Formula; Theory; Remark; Atomic exchange rate per path, adatom with surface atom, at 25 °C [s⁻¹]; Atomic exchange rate per path, adatom with surface atom, at 100 °C [s⁻¹]
a single Al adatom on Cu(110) under 3% of biaxial compression; transition-state theory on RPBE with r²SCAN+rVV10's prefactor; "not checked against measurements; the adatom is metastable, as it's lower once it enters or rearranges the surface; the prefactor is assumed, and may be tenfold off"; 1.5e+11; 3.3e+11